Simulation summary

ScV2Ga4 (I4/mmm) by WC => density of states N(E) averaged over approximately E_F ± 0.2 eV 0.533 states/eV per atom
In5MnPt6 (Immm, no. 71) by HSE06 => density of states N(E) averaged over approximately E_F ± 0.4 eV 0.285 states/eV per atom, spin polarization near the Fermi level -0.57 %, highest spin moment of any atom 4.508 μB